Simulation summary

According to PBEsol ΔSCF on r2SCAN geometries, a W atom (bonded to 1 O at 2.12 Å and 8 W at 2.57 to 3.19 Å; in the electrode's outer plane) in a stack of metal-insulator-metal stack (monoclinic HfO2(010), W(110) electrodes, O excess of 5.6 atoms/nm²) (remark: atoms' shifts narrowly missed their lab check; one small model of the interface) has a W 4f7/2 BE (vs. EF, calibrated to one measured line) of 30.95 eV, a relative W 4f binding energy (mean line inside the electrode set to zero) of -0.19 eV, a W 4f XPS shift (initial-state part, referenced to the average peak position inside the electrode) of -0.08 eV and a final-state relaxation contribution to the W 4f binding-energy shift with respect to the average line inside the electrode of -0.11 eV.

At the DFT-r2SCAN level, a Ga atom (bonded to 4 O; 3.07 Å from the defect) at an O vacancy holding one H (charge +1; as H on metal; the missing O was bonded to 1 In, 1 Ga and 2 Zn; nearest metals Ga at 2.0 Å, Zn at 2.2 Å, Zn at 2.4 Å, In at 3.0 Å and Ga at 3.1 Å) in glassy InGaZnO4 (remark: such values missed their lab check; a learned potential made the glass) shows a gallium-71 quadrupolar coupling C_Q of -14.5 MHz and an asymmetry parameter η of the electric field gradient tensor of 0.38.

At the rev-vdW-DF2 level, the reaction C2H5* → CH3CH* + H* on Al-terminated γ-TiAl(110) (remark: not checked against measurements) shows an energy of reaction with all species adsorbed separately of -0.56 eV.

At the DFT-r2SCAN level, Ag on Ti's site in rutile TiO2 [P42/mnm] (net spin 0 μB at charge -1 and 1 μB at charge -2, in a metastable form at charge -2) (remark: the spin is unsure; a lower electronic state was found; depends on the cell's size; the host also self-traps holes; such energies were too low in their lab check) shows a vertical photoionisation energy for hole release from charge state -1 of 1.55 eV.

At the r2SCAN+rVV10 level, the band of the Si-O stretch of O bonded to Hf and Si (mixed with the Hf-O stretch of O bonded to Hf and Si; motion of the slab's own bonds; one mode per cell) at the reacting site after the step O-HfCl3* + H2S → O-HfCl2(SH)* + HCl (earlier: HfCl4 binds at O-H and loses Cl as HCl) on α-cristobalite SiO2(101) with 4.9 single silanols per nm² (1.6 nm² cell) (remark: the product may have lower forms) shows a mean bond length ⟨r⟩ of the stretching bonds of 1.617 Å, a bond-projected interatomic force constant in Cartesian coordinates of 24.0 eV/Å² and a weight of the assigned motion in the band of 52 %.

According to transition-state theory on optB88-vdW//r2SCAN+rVV10, the reaction O-H* + HfI4 → O-HfI3* + HI on TiN(111) with a full monolayer of O at the next-layer N lattice sites and 1/3 ML H bonded to O (0.93 nm² cell, gas at 10 Pa) (remark: r2SCAN+rVV10 missed its lab check on sticking probabilities) has an activation energy for reaction out of the adsorbed state from the Arrhenius equation at 250 °C of 0.53 eV, a log10 k_fwd (k_fwd in s⁻¹, adsorbed reactant) at 250 °C of 7.1, a decadic logarithm of the reverse reaction rate constant, k in s⁻¹, at 250 °C of 7.5 and a log10 of the probability of reaction per gas-surface collision at 250 °C of 0.0.

At the DFT (LDA) level, tetragonal (P42/nmc) ZrO2 co-doped with Y on 6.25% and Ga on 6.25% of the cation sites, with compensating vacancies on 3.12% of the O sites (stress-free, one quasi-random Zr28Y2Ga2O62 cell) (remark: not checked against measurements) shows a mean electronic dielectric constant of 5.39.

At the DFT-HSE06 level, La on Ca's site in CaF2 [Fm-3m] (in its lowest form at each charge) (remark: not checked against measurements) shows a relaxation volume for q = +1, EF at the VBM of 10.0 Å3, a relaxation volume ΔV_rel of the +1 charge state, Fermi energy at the conduction band edge of 22.2 Å3, a change in formation energy per unit tensile biaxial strain in the (001) plane for charge state +1 with the Fermi level at the valence band maximum of -77 meV/% and a formation energy strain slope, uniaxial tension ∥ [110], q = +1, EF − E_VBM = 0 of -20 meV/%.

At the r2SCAN+rVV10 level, wurtzite Ga0.75Sc0.25N with O on 6.25% of the anion sites and compensating vacancies on 2.08% of the cation sites (stress-free, one quasi-random Ga35Sc12N45O3 cell, single domain) (remark: not checked against measurements) shows a piezoelectric constant e33 of 1.53 C/m2, a piezoelectric constant e31 of -0.59 C/m2, a piezoelectric constant e15 of -0.29 C/m2 and an e31,f of -1.30 C/m2.

At the DFT-PBEsol level, a vacancy on the beryllium sublattice neighboring a copper dopant on a beryllium site in wurtzite BeO (in the lowest form on its migration path) (remark: a rival form or path lies close; not checked against measurements) shows a relaxation volume for q = -2, EF at the VBM of 12.5 Å3 and a relaxation volume ΔV_rel of the -2 charge state, Fermi energy at the conduction band edge of -2.9 Å3.

According to detailed balance with unit sticking on rev-vdW-DF2, BH2Cl adsorbed on Rh(111) (remark: this method missed its lab check on binding energies; some starts fell apart, so it may be short-lived) has a log10 of the desorption rate constant in s⁻¹ at 200 °C of -7.7, a log10 of the desorption rate constant in s⁻¹ at 300 °C of -3.5 and a log10 of the desorption rate constant in s⁻¹ at 400 °C of -0.6.

At the LAK ΔSCF on r2SCAN geometries level, an O atom (neighbours Ga at 1.86 Å (which has 4 O), In at 2.09 Å (6 O), In at 2.15 Å (6 O); 3.41 Å from the defect) at an O vacancy (charge +2; the missing O was bonded to 3 In and 1 Ga; nearest metals In at 2.4 Å, In at 2.4 Å, In at 2.7 Å, Ga at 3.0 Å and Ga at 3.5 Å) in amorphous ternary oxide containing indium and gallium in a mole ratio of 3 to 1 (remark: not checked against measurements; a learned potential made the glass; includes a lasting rearrangement of the glass; without the cell's charged background, about 0.2 eV higher per unit of positive charge) shows a ΔEB(O 1s) with respect to the pristine-film O average of -0.08 eV.

According to DFT-PBEsol, N_i in a supercell of m-HfO2(010) between TiN(001) electrode slabs with an added 7.5 O per nm² (in the electrode's outer plane at interface 1, 9.4×10¹³ per cm²) (remark: one site in one model; only its sign was checked against measurements) has a shift in electron barrier height (positive if the EWF increases) of 0.06 eV.

At the rev-vdW-DF2 level, Mo(111) with adsorbed BH2N(CH3)2 shows a shortest adsorbate-to-substrate B–Mo bond distance of 2.46 Å, a shortest adsorbate-to-substrate H–Mo bond distance of 1.92 Å, a shortest adsorbate-to-substrate N–Mo bond distance of 2.24 Å, a B–H bond length in the adsorbate of 1.32 Å, a B–N bond length in the adsorbate of 1.58 Å and a N–C bond length in the adsorbate of 1.48 Å.

According to harmonic transition-state theory on RPBE//rev-vdW-DF2, the reaction Ir(acac)3* → Ir(CH3C(O)CHC(CH2)O)(acac)2* + H* on Si-terminated IrSi(011) (axes b < a < c) (acac: acetylacetonate) (remark: the barrier may be too low, as DFT didn't follow the whole path; the reactant is unbound in this method, so this means little) has a log10 k_fwd (s⁻¹) at 200 °C of -3.4, a log10 k_fwd (s⁻¹) at 300 °C of -0.7 and a log10 k_fwd (s⁻¹) at 400 °C of 1.1.

At the r2SCAN-D4/SMD//B3LYP-D4 with no outer waters and a literature proton hydration energy level, the aqueous equilibrium [Ir(OH)5(H2O)]²⁻ ⇌ [Ir(OH)6]³⁻ + H⁺ (remark: the same calculation in ωB97M-V/SMD missed its lab check; the method's mean absolute error on like measurements is 4.0 log units) shows an acid dissociation constant (pKa) at 25 °C of 17.3.

At the rev-vdW-DF2//r2SCAN+rVV10 level, the reaction Cl* + H* → HCl(g) (recombinative desorption) at the two atoms of one dimer (Si-Cl and Si-H) on otherwise clean Si(001)-2×1, strained by −3.0% in its plane (2.22 nm² cell) (remark: r2SCAN+rVV10 missed its lab check on barriers; no saddle was found) shows an activation energy Ea of 2.59 eV.

According to DFT-HSE06, a Si vacancy near the interface of SiO2 on Si0.75Ge0.25(110) strained to Si (4.5 Å into the Si0.75Ge0.25 from interface 2, at a site bonded to 1 Ge + 3 Si, Fermi level at the VBM of Si0.75Ge0.25, against Si) (remark: one site in one model; a nearby site is lower; a lower state of another sort isn't counted; not checked against measurements) has a formation energy for a defect charge of -2 of 4.82 eV.

At the r2SCAN+rVV10 level, the reaction 1/2 H2(g) → H(surface) on H adsorbed on clean Al(111), coverage 4.8 nm⁻² (0.83 nm² cell) (remark: this method missed its lab check; a rebuilt layer, which a real surface needn't reach) shows a mean energy change of the reaction on going from zero to this coverage of 0.16 eV and a mean reaction energy between 3.6 nm⁻² and this coverage of -0.05 eV.

At the DFT-r2SCAN level, polar orthorhombic (Pca21) ZrO2 with Ce on 6.25% of the cation sites ((111) film at -2% biaxial strain, one quasi-random Zr30Ce2O64 cell) (remark: not checked against measurements) shows a lattice parameter a of 5.253 Å, a cell length b of 5.068 Å and a unit-cell edge c of 5.101 Å.

According to r2SCAN+rVV10, the reaction Si-O + NH3 → Si-NH2 + H-O of one molecule with one Si-O bond in Si32P4O74 model of phosphosilicate glass with one phosphorus atom per eight silicon atoms (at one 1.62 Å bond picked as typical, with the attacked Si bonded to 4 O, and the leaving O to 2 Si at an angle of 131° to the bond, in the product) (remark: the glass is a bond-switching model) has an interatomic distance from the attacked Si center to the leaving-group O of 3.32 Å, a d(Si–N) between the attacked atom and the N from the molecule of 1.70 Å, a distance between the N of the molecule and the transferred H of 1.80 Å and a r(leaving O···transferred H) of 0.99 Å.

At the rev-vdW-DF2 level, SiH2Cl2* → SiH2Cl* + Cl* on Si-terminated CoSi2(111) with 16.1 Si/nm² preadsorbed (1.12 nm² cell) (remark: this method missed its lab check on clean surfaces' barriers; the clean surface was searched harder than the layer; it binds differently on the clean surface) shows a coverage-induced shift of the transition-state energy from its clean-surface value, both relative to the gas phase of -0.08 eV.

At the r2SCAN+rVV10 level, single W atom on freestanding monolayer 1H-MoSe2 with one Mo and its six coordinating Se atoms removed (remark: this method missed its lab check; the empty opening is metastable) shows an E_sheet + E_free atom − E_sheet+atom at the most stable site of 8.87 eV, a transition-state energy for penetration relative to the free atom of -7.65 eV, an energy at the most stable site relative to bulk W of -0.51 eV, a ΔETS for passing through the sheet (ref. bulk W) of 0.71 eV, an energy of the lowest-energy site referenced to the adatom on the pristine sheet of -7.28 eV and an energy difference between the penetration transition state and an adatom on the pristine sheet, positive if the transition state is higher of -6.06 eV.

At the DD-r2SCAN level, a substitutional nickel atom in Ge (net spin 2 μB at charge 0 and 1 μB at charge -1) (remark: the spin is unsure; such values missed their lab check) shows a ħω_eff, charge state q = 0, along the 0/-1 configuration coordinate of 9 meV, a Franck–Condon shift dFC in charge state -1, from the geometry of charge state 0 of 0.07 eV, a Huang–Rhys S of the final charge state -1 after a vertical transition at the geometry of charge state 0 of 6.2 and a ħω_eff, charge state q = -1, along the 0/-1 configuration coordinate of 11 meV.

According to RPBE on rescaled r2SCAN geometries, interstitial boron diffusion in Al3Sc [Pm-3m] (remark: not checked against measurements) has an Em (3D diffusion, without ZPE) of 1.55 eV and an energy barrier to diffusion in 3D with zero-point vibrational energy from r2SCAN of 1.51 eV.

At the RPBE//rev-vdW-DF2 level, TaHCl4* on Al-terminated Al3Ta(110) (remark: the same calculation in rev-vdW-DF2 missed its lab check) shows a formation energy referenced to solid Ta and gas-phase HCl and H2 of -4.11 eV.

According to DFT-r2SCAN, an O atom (bonded to 3 Ga; 2.45 Å from the defect) at interstitial H (charge -1; as H on metal; nearest metals Ga at 1.6 Å, Ga at 1.7 Å, Ga at 2.5 Å, Ga at 2.6 Å and Ga at 3.2 Å) in amorphous Ga2O3 (remark: such values missed their lab check; a learned potential made the glass; usually not the lowest form at this charge) has a C_Q (e²qQ/h) of ¹⁷O of 5.58 MHz and an asymmetry parameter η of the electric field gradient tensor of 0.44.

According to r2SCAN+rVV10, the etch step (*Ge)2(*GeH)SiH + H(g) → (*Ge)2SiH2 + *GeH• (H• breaking the Si-Ge dimer bond, from the Si side) on Si0.5Ge0.5(100)-(2×1), with one H on each dimer atom (at a site where one Si atom starts bonded to H at 1.49, Ge at 2.38, Ge at 2.39, Ge at 2.44 Å, 1.22 nm² cell) (remark: one random arrangement of the alloy) has a bond distance of the new Si–H bond in the final state of 1.49 Å.

According to r2SCAN-D4/SMD//B3LYP-D4, the H2SO4-promoted aqueous-phase hydrolysis of the Si-O linkage in the Si(OSiH3)2(OH)-OSiH3 cluster representing SiO2 (3 further explicit waters, etchant at 1 mol/L, its parts already together, associative path) (remark: this method missed its lab check; in ωB97M-V/SMD it lies below a neighboring minimum, so is no barrier from that side) has a Gibbs free energy change from the isolated reactants to the second transition state (hydrogen transfer) at 25 °C of 62.7 kJ mol⁻¹.

At the PBE0-D3(BJ)//ωB97X-D3(BJ) level, the gas-phase ion-pair formation e⁻ + InMe3(PMe3) → InMe2(PMe3)⁺ + CH3⁻ + e⁻ (remark: not checked against measurements) shows a thermochemical threshold Eth(0 K) of 7.50 eV.

At the PBEsol on rescaled r2SCAN geometries level, the N-O interstitial pair in Cu [Fm-3m] (108-site supercell) (remark: not checked against measurements; may not be converged with the k-mesh; only an order of magnitude, with no vibrational entropy) shows a base-10 logarithm of the mass-action constant for pair formation at 100 °C (dilute solution, concentrations per host atom) of 2.0 and a base-10 logarithm of the mass-action constant for pair formation at 400 °C (dilute solution, concentrations per host atom) of 1.8.

At the rev-vdW-DF2 level, the reaction RuO(Cp)* → Ru(Cp)* + O* on Ru(0001) (remark: this method puts whole depositions too far uphill) shows an energy of reaction with all species adsorbed separately of -0.66 eV.